{"compound": "intermetallic LaFeCuAl5", "space_group": "Imm2", "system": "under +6.75% shear between [001] and [010]", "method": "HSE06", "density of electronic states g(E) within roughly 0.2 eV on either side of the Fermi level [states/eV per atom]": 0.345, "strain energy E_s [meV atom⁻¹]": 13.79, "τ [GPa]": 3.707}
{"compound": "PdNiInSn", "space_group": "P4mm", "system": "-2.4% uniaxial strain along [001]", "method": "r2SCAN", "density of electronic states g(E) within roughly 0.2 eV on either side of the Fermi level [states/eV per atom]": 0.362, "average band velocity magnitude at E_F [10⁵ m/s]": 6.895, "strain energy E_s [meV atom⁻¹]": 4.892, "longitudinal stress in uniaxial tension (+) or compression (−) [GPa]": -3.890}
{"compound": "intermetallic Sr2CoPd3Ga4", "space_group": "P-4m2", "method": "mBEEF", "density of electronic states g(E) within roughly 0.2 eV on either side of the Fermi level [states/eV per atom]": 0.464, "degree of spin polarisation around E_F [%]": 5.24, "maximum atom-resolved spin moment [μ_B]": 1.681}
{"compound": "Sr3MnO (strontium manganese oxide)", "space_group": "Pm-3m", "method": "r2SCAN+rVV10", "density of electronic states g(E) within roughly 0.2 eV on either side of the Fermi level [states/eV per atom]": 0.727, "maximum atom-resolved spin moment [μ_B]": 4.485}
{"compound": "MnAgCuAl", "space_group": "F-43m", "system": "-1% biaxial strain in the (001) plane", "method": "mBEEF", "density of electronic states g(E) within roughly 0.2 eV on either side of the Fermi level [states/eV per atom]": 0.343, "average band velocity magnitude at E_F [10⁵ m/s]": 8.050, "degree of spin polarisation around E_F [%]": -24.77, "maximum atom-resolved spin moment [μ_B]": 3.966}
{"compound": "anti-rutile Ti2N", "system": "(100) in-plane biaxial strain of -1.2%", "method": "rVV10", "density of electronic states g(E) within roughly 0.2 eV on either side of the Fermi level [states/eV per atom]": 0.491, "strain energy E_s [meV atom⁻¹]": 3.219, "average in-plane stress (σ_xx + σ_yy)/2 (tensile > 0) [GPa]": -3.350}
{"compound": "Ni3N (nickel nitride)", "space_group": "P6322", "method": "SCAN", "density of electronic states g(E) within roughly 0.2 eV on either side of the Fermi level [states/eV per atom]": 0.556}
{"compound": "ScInCS", "space_group": "P2/m", "system": "+1.5% uniaxial strain along [001]", "method": "HSE06", "density of electronic states g(E) within roughly 0.2 eV on either side of the Fermi level [states/eV per atom]": 0.081}